Crystal, Case, Theory, Remark, Result
polar orthorhombic (Pca21) ZrO2 with Ge on 6.25% of the cation sites, "(001) film at -3% biaxial strain, one quasi-random Zr30Ge2O64 cell, lowest unconstrained path found for polarization reversal in 32 formula units", HSE06 on r²SCAN+rVV10 geometries, not checked against measurements; the path passes a structure below both polar states, polarization switching barrier 5.0 meV per formula unit
Pca2₁ ZrO2 with 6.25% Si on the cation sites, "(001) film, biaxial strain ε = -2%, one Zr30Si2O64 quasirandom cell, lowest-lying unconstrained +P to −P path found, 32 f.u.", DFT-r2SCAN, not checked against measurements; the path passes a structure below both polar states, polarization switching barrier 3.2 meV per formula unit
polar orthorhombic (Pca21) HfO2, "(101) film at -1% biaxial strain, uniform polarization reversal through the tetragonal structure", r²SCAN+rVV10, not checked against measurements, polarization switching barrier 90.7 meV per formula unit; half the switched polarization along c 56.1 μC/cm2; projection of the spontaneous electric polarisation onto the film normal 40.7 μC/cm2
"Pca2_1 Hf0.5Zr0.5O2:(Gd,Sc) with 6.25% Gd and 6.25% Sc on the cation sublattice and 3.12% charge-compensating V_O on the O sublattice", "unstressed, one Hf14Zr14Gd2Sc2O62 SQS, uniform polarization inversion, SA-type oxygen displacement across the cation planes, Pbcm structure on the path", DFT (LDA), not checked against measurements; the polar phase is strongly distorted, "polarization switching barrier 169.5 meV per formula unit; energy of the switched state relative to the initial state, with the dopant sites unchanged 38.4 meV per formula unit; half the switched polarization along c 74.8 μC/cm2"
polar orthorhombic (Pca21) HfO2 with Sr on 3.12% of the cation sites and compensating vacancies on 1.56% of the O sites, "(111)-oriented film at 0% epitaxial strain, biaxial, one Hf31SrO63 special quasirandom structure, uniform switching through the t-phase", DFT-PBEsol, not checked against measurements; the tetragonal structure is distorted, "polarization switching barrier 62.6 meV per formula unit; energy of the switched state relative to the initial state, with the dopant sites unchanged 26.7 meV per formula unit; half the switched polarization along c 49.7 μC/cm2"
polar orthorhombic (Pca21) Hf0.5Zr0.5O2 with Ga on 6.25% of the cation sites and compensating vacancies on 1.56% of the O sites, "(001) film at 0% biaxial strain, one quasi-random Hf15Zr15Ga2O63 cell, uniform polarization reversal with oxygen crossing the cation planes, through Pbcm", HSE06 on r²SCAN+rVV10 geometries, not checked against measurements, polarization switching barrier 174.1 meV per formula unit
polar o-ZrO2 co-doped on the cation sublattice with Y (12.5%) and Nb (12.5%), "fully relaxed, one Zr24Y4Nb4O64 SQS, lowest unconstrained polarization switching pathway found for 32 f.u.", DFT-r2SCAN, not checked against measurements, polarization switching barrier 9.9 meV per formula unit
wurtzite GaN alloyed with Lu at 16.7% of the cation sites, "(0001)-oriented film at -3% epitaxial strain, biaxial, one Ga40Lu8N48 special quasirandom structure, uniform switching through the hexagonal layered (h-BN-type) phase", r²SCAN+rVV10, not checked against measurements, "polarization switching barrier 578.9 meV per formula unit; energy of the switched state relative to the initial state, with the dopant sites unchanged 2.6 meV per formula unit; half the switched polarization along c 136.9 μC/cm2"
wurtzite AlN with Ga on 16.7% of the cation sites, "stress-free, one quasi-random Al40Ga8N48 cell, uniform polarization reversal through the layered hexagonal structure", r²SCAN+rVV10, not checked against measurements, "polarization switching barrier 289.1 meV per formula unit; energy of the switched state relative to the initial state, with the dopant sites unchanged 0.0 meV per formula unit"
wurtzite GaN alloyed with Y at 4.17% of the cation sites, "fully relaxed, one Ga46Y2N48 SQS, lowest unconstrained polarization switching pathway found for 48 f.u.", DFT (LDA), not checked against measurements, polarization switching barrier 113.4 meV per formula unit
wurtzite Al0.67Sc0.33N with Lu on 12.5% of the cation sites, "stress-free, one quasi-random Al26Sc16Lu6N48 cell, uniform polarization reversal through the layered hexagonal structure", DFT (LDA), not checked against measurements, "polarization switching barrier 34.9 meV per formula unit; energy of the switched state relative to the initial state, with the dopant sites unchanged 4.8 meV per formula unit; half the switched polarization along c 88.6 μC/cm2"
wurtzite GaN with Gd on 50% of the cation sites, "stress-free, one quasi-random Ga24Gd24N48 cell, uniform polarization reversal through the layered hexagonal structure", DFT (LDA), not checked against measurements, "polarization switching barrier 158.4 meV per formula unit; energy of the switched state relative to the initial state, with the dopant sites unchanged 10.1 meV per formula unit"
polar orthorhombic (Pca21) ZrO2 with Ca on 3.12% of the cation sites and Mo on 3.12% of the cation sites, "stress-free, one quasi-random Zr30CaMoO64 cell, uniform polarization reversal with oxygen crossing the cation planes, through Pbcm", r²SCAN+rVV10, not checked against measurements, "polarization switching barrier 126.2 meV per formula unit; energy of the switched state relative to the initial state, with the dopant sites unchanged 0.2 meV per formula unit; half the switched polarization along c 67.4 μC/cm2"
wurtzite GaN alloyed with Sc at 25% of the cation sites, "(0001)-oriented film at 0% epitaxial strain, biaxial, one Ga36Sc12N48 special quasirandom structure, uniform switching through the hexagonal layered (h-BN-type) phase", r²SCAN+rVV10, not checked against measurements, "polarization switching barrier 385.1 meV per formula unit; energy of the switched state relative to the initial state, with the dopant sites unchanged 2.2 meV per formula unit"
wurtzite AlN alloyed with Gd at 16.7% of the cation sites, "(0001)-oriented film at -1% epitaxial strain, biaxial, one Al40Gd8N48 special quasirandom structure, uniform switching through the hexagonal layered (h-BN-type) phase", DFT (LDA), not checked against measurements, "polarization switching barrier 468.0 meV per formula unit; energy of the switched state relative to the initial state, with the dopant sites unchanged 7.8 meV per formula unit"
polar orthorhombic (Pca21) HfO2 with Ta on 6.25% of the cation sites and N on 3.12% of the anion sites, "stress-free, one quasi-random Hf30Ta2O62N2 cell, uniform polarization reversal with the polar and spacer layers swapping roles", DFT-PBEsol, not checked against measurements, "polarization switching barrier 84.0 meV per formula unit; energy of the switched state relative to the initial state, with the dopant sites unchanged 10.1 meV per formula unit; half the switched polarization along c 55.3 μC/cm2"
wurtzite Al0.67Sc0.33N co-doped with Mg (8.33% of cation sites) and Ti (8.33% of cation sites), "zero stress, single Al24Sc16Ti4Mg4N48 SQS, homogeneous polarization switching via the nonpolar h-BN-like phase", DFT-r2SCAN, not checked against measurements, "polarization switching barrier 37.6 meV per formula unit; energy of the switched state relative to the initial state, with the dopant sites unchanged 11.3 meV per formula unit; half the switched polarization along c 99.9 μC/cm2"
wurtzite GaN alloyed with Lu at 8.33% of the cation sites, "(0001) film, biaxial strain ε = -3%, one Ga44Lu4N48 quasirandom cell, lowest-lying unconstrained +P to −P path found, 48 f.u.", r²SCAN+rVV10, not checked against measurements, polarization switching barrier 117.9 meV per formula unit
wurtzite Al0.67Sc0.33N with B on 16.7% of the cation sites, "(0001) film at -2% biaxial strain, one quasi-random Al24Sc16B8N48 cell, uniform polarization reversal through the layered hexagonal structure", DFT (LDA), not checked against measurements, "polarization switching barrier 266.3 meV per formula unit; energy of the switched state relative to the initial state, with the dopant sites unchanged 33.1 meV per formula unit"
Al0.83Sc0.17N in the wurtzite structure with 4.17% of its cations and 4.17% of its nitrogen atoms removed to form compensating vacancies, "zero stress, single Al38Sc8N46 SQS, homogeneous polarization switching via the nonpolar h-BN-like phase", DFT-PBEsol, not checked against measurements, "polarization switching barrier 58.4 meV per formula unit; energy of the switched state relative to the initial state, with the dopant sites unchanged 0.3 meV per formula unit"
polar orthorhombic (Pca21) HfO2 with Cd on 9.38% of the cation sites and compensating vacancies on 4.69% of the O sites, "unstressed, one Hf29Cd3O61 SQS, uniform polarization inversion, SA-type oxygen displacement across the cation planes, Pbcm structure on the path", HSE06 on r²SCAN+rVV10 geometries, not checked against measurements; includes an atom's hop to another site, polarization switching barrier 197.5 meV per formula unit
wurtzite AlN alloyed with Sc at 8.33% of the cation sites, "(0001)-oriented film at -3% epitaxial strain, biaxial, one Al44Sc4N48 special quasirandom structure, uniform switching through the hexagonal layered (h-BN-type) phase", DFT-PBEsol, not checked against measurements, "polarization switching barrier 599.7 meV per formula unit; energy of the switched state relative to the initial state, with the dopant sites unchanged 0.0 meV per formula unit"
"vacancy-compensated Y-doped Pca2₁ ZrO2 (Y on 6.25% of cation sites, vacancies on 1.56% of O sites) with the dopants filling adjacent cation planes normal to b in turn", "no applied stress, Zr30Y2O63 supercell, polarity inversion in 32 f.u. via the lowest-energy unconstrained route found", DFT-r2SCAN, not checked against measurements, polarization switching barrier 21.6 meV per formula unit
"wurtzite GaN with substitutional Ca on 6.25% of cations, charge-compensated by N vacancies on 2.08% of the N sublattice", "zero stress, single Ga45Ca3N47 SQS, homogeneous polarization switching via the nonpolar h-BN-like phase", DFT-PBEsol, not checked against measurements, "polarization switching barrier 382.1 meV per formula unit; energy of the switched state relative to the initial state, with the dopant sites unchanged 1.2 meV per formula unit; half the switched polarization along c 125.7 μC/cm2"
polar orthorhombic (Pca21) ZrO2 with Ce on 6.25% of the cation sites, "(001) film at -1% biaxial strain, one quasi-random Zr30Ce2O64 cell, uniform polarization reversal through the tetragonal structure", HSE06 on r²SCAN+rVV10 geometries, not checked against measurements, polarization switching barrier 32.6 meV per formula unit
Pca2_1 HfO2:Zr (25% of cation sites) with the dopants placed in successive adjacent cation planes perpendicular to the polar phase's c axis, "stress-free Hf24Zr8O64 supercell, uniform polarization switching through the Pbcm phase, oxygen passing through the cation planes", DFT (LDA), not checked against measurements, "polarization switching barrier 157.4 meV per formula unit; energy of the switched state relative to the initial state, with the dopant sites unchanged 0.0 meV per formula unit; half the switched polarization along c 67.1 μC/cm2"
wurtzite AlN with Ca on 25% of the cation sites and Si on 25% of the cation sites, "stress-free, one quasi-random Al24Ca12Si12N48 cell, uniform polarization reversal through the layered hexagonal structure", r²SCAN+rVV10, not checked against measurements, "polarization switching barrier 320.8 meV per formula unit; energy of the switched state relative to the initial state, with the dopant sites unchanged 10.8 meV per formula unit; half the switched polarization along c 120.2 μC/cm2"
polar o-HfO2 co-doped on the cation sublattice with Gd (12.5%) and Ta (12.5%), "fully relaxed, one Hf24Gd4Ta4O64 SQS, lowest unconstrained polarization switching pathway found for 32 f.u.", r²SCAN+rVV10, not checked against measurements, polarization switching barrier 32.3 meV per formula unit
polar orthorhombic (Pca21) ZrO2 with Nd on 6.25% of the cation sites and compensating vacancies on 1.56% of the O sites, "stress-free, one quasi-random Zr30Nd2O63 cell, lowest unconstrained path found for polarization reversal in 32 formula units", r²SCAN+rVV10, not checked against measurements, polarization switching barrier 28.7 meV per formula unit
Pca2₁ ZrO2 with 3.12% Si on the cation sites, "unstressed, one Zr31SiO64 SQS, uniform polarization inversion, SA-type oxygen displacement across the cation planes, Pbcm structure on the path", HSE06 on r²SCAN+rVV10 geometries, not checked against measurements, polarization switching barrier 175.0 meV per formula unit
"Hf0.5Zr0.5O2, polar orthorhombic phase (Pca21)", "zero external stress, one special quasi-random Hf16Zr16O64 cell, domain-wall-free switching with interchange of the spacer and polar layers", DFT-r2SCAN, not checked against measurements; another path to the same state is lower, polarization switching barrier 70.1 meV per formula unit
polar o-ZrO2 co-doped on the cation sublattice with Lu (12.5%) and Ta (12.5%), "fully relaxed, one Zr24Lu4Ta4O64 SQS, lowest unconstrained polarization switching pathway found for 32 f.u.", DFT (LDA), not checked against measurements, polarization switching barrier 30.0 meV per formula unit